Simulation summary

1. monoclinic Li2FeScSi4O12 in C2: derived from displacements and Berry phases for the dielectric response (r²SCAN+U) mean frequency of the polar vibrations 301 cm⁻¹
2. Mg5Ga6 in Cmmm: DFT-r2SCAN volume 19.7 Å³ per atom
3. orthorhombic TiCoNi2 in Amm2: DFT-r2SCAN shear modulus 99 GPa, Young's modulus 254 GPa
4. Y3GeS2 in P-3m1: phonons alone in r²SCAN, at 300 K mean free path of electrons at 300 K in r2SCAN, with any correction for spin-orbit coupling 6.3 nm, phonon-limited resistivity at 300 K in r2SCAN, with any correction for spin-orbit coupling 37.20 μΩ cm